TiCoGe in No. 189 by r2SCAN with spin–orbit coupling → magnetocrystalline anisotropy K -0.18 MJ/m³, magnetocrystalline anisotropy energy -0.045 meV per magnetic atom
Ni6CuZn in No. 187 by r2SCAN with spin–orbit coupling → magnetocrystalline anisotropy K -0.056 MJ/m³, magnetocrystalline anisotropy energy -0.0051 meV per magnetic atom
Zr5Co4Ni in No. 123 by r2SCAN with spin–orbit coupling → magnetocrystalline anisotropy K -0.13 MJ/m³, magnetocrystalline anisotropy energy -0.032 meV per magnetic atom
hexagonal dicobalt germanide in No. 194 by r2SCAN with spin–orbit coupling → magnetocrystalline anisotropy K 0.11 MJ/m³, magnetocrystalline anisotropy energy 0.012 meV per magnetic atom